Simulation summary

Within optB88-vdW//rev-vdW-DF2, adsorbed SiN on Co/Si-terminated CoSi(100) (remark: the same calculation in rev-vdW-DF2 missed its lab check) is found to have a formation energy (against NH3(g), SiH4(g) and H2(g)) of 0.00 eV.
Within r²SCAN+rVV10//rev-vdW-DF2, CH2OH adsorbed on Ru(0001) precovered with 1.9 (EtCp) per nm² (1.59 nm² cell) (remark: the same calculation in rev-vdW-DF2 missed its lab check on clean surfaces) is found to have a formation energy (against CH4(g), H2O(g) and H2(g)) of 0.88 eV.
Within rev-vdW-DF2, SiCl2CH2CHCH2 adsorbed on Ni/Si-terminated NiSi(010) (axes b < a < c) (remark: this method missed its lab check) is found to have a formation energy (against CH4(g), SiH4(g), HCl(g) and H2(g)) of -1.39 eV.
Within r²SCAN+rVV10//rev-vdW-DF2, iPr-amd adsorbed on Co(0001) (iPr-amd: N,N'-diisopropylacetamidinate) (remark: the same calculation in rev-vdW-DF2 missed its lab check) is found to have a formation energy (against CH4(g), NH3(g) and H2(g)) of 6.00 eV.
Within RPBE//rev-vdW-DF2, OH adsorbed on Rh(111) with an Cl precoverage of 7.0 nm⁻² (1.01 nm² surface supercell) (remark: the same calculation in rev-vdW-DF2 missed its lab check on clean surfaces) is found to have a formation energy (against H2O(g) and H2(g)) of 1.13 eV and a change in adsorption energy from the clean surface (positive if weaker) of 0.60 eV.
interstitial O near the interface of amorphous Al2O3 on amorphous InGaZnO4 (3.9 Å into the amorphous InGaZnO4 from interface 1, bonded to 1 Ga + 2 O at charge +2, bonded to 1 Ga + 2 In at charge -2, Fermi level at the VBM of amorphous InGaZnO4, against O2 molecules) was studied in DFT (r2SCAN) (remark: one site in one model; not checked against measurements), where its formation energy (charge 0) equals 0.78 eV, its formation energy (charge -1) equals 1.50 eV and its formation energy (charge -2) equals 2.35 eV.
Within HSE06 (relaxed in HSE06), one N atom replacing one O atom in amorphous Ga-Zn oxide (Ga:Zn atomic ratio 5:1) (O site, d(Ga–O) = 1.83, 1.86, 1.93 Å in the defect-free cell, E_F = E_CBM, chemical potentials from ½N2 and ½O2) (remark: a learned potential made the glass; not checked against measurements, and a related check on crystals missed; one site in one model) is found to have a formation energy (charge +1) of 5.97 eV and a formation energy (charge 0) of 4.34 eV.
SiHN(CH3)2 adsorbed on Si/Ti-terminated C54-TiSi2(131) (axes a < b < c) was studied in RPBE//rev-vdW-DF2 (remark: the same calculation in rev-vdW-DF2 missed its lab check), where its formation energy (against CH4(g), NH3(g), SiH4(g) and H2(g)) equals 1.03 eV.
H interstitial in 1:1:2 (In:Ga:Zn) amorphous In-Ga-Zn oxide (site-averaged, Fermi level at the conduction band minimum (n-type limit), ½H2 reference) was studied in HSE06 (relaxed in HSE06) (remark: a learned potential made the glass; not checked against measurements), where its formation energy (charge +1) equals -0.69 eV and its formation energy (charge -1, counting only the hydride at -1) equals 0.96 eV.
Within RPBE//rev-vdW-DF2, star-C4 adsorbed on Si-terminated CoSi2(111) (star-C4: three bare carbon atoms around a fourth) (remark: the same calculation in rev-vdW-DF2 missed its lab check) is found to have a formation energy (against CH4(g) and H2(g)) of 10.18 eV.
surface-bound SiBrCl on (210)-oriented HfSi (silicon termination, axial lengths b < c < a) was studied in optB88-vdW//rev-vdW-DF2 (remark: the same calculation in rev-vdW-DF2 missed its lab check), where its formation energy (against HCl(g), SiH4(g), HBr(g) and H2(g)) equals -3.00 eV.
one F atom replacing one O atom in amorphous In-Ga oxide (In:Ga atomic ratio 1:5) (on a threefold O site with Ga (1.85, 1.86 Å) and In (2.18 Å) neighbors in the defect-free host, Fermi energy at the conduction band edge, with respect to ½F2 and ½O2) was studied in DFT (r2SCAN) (remark: a learned potential made the glass; not checked against measurements; one site in one model), where its formation energy (charge +1) equals -0.52 eV and its formation energy (charge -1) equals 0.62 eV.